Computed values

Within ωB97M-V/SMD//B3LYP-D4 with no outer waters, the aqueous [TeOF(OH)2]⁻ ion (seesaw, singlet) is found to have an IAO partial charge of Te of 2.04 e, an IAO charge on the F ligand of -0.76 e, a mean IAO partial charge on the OH ligands of -0.56 e, an intrinsic atomic orbital (IAO) partial charge of the oxo ligand of -1.16 e and an IAO charge on the most positive H of 0.397 e.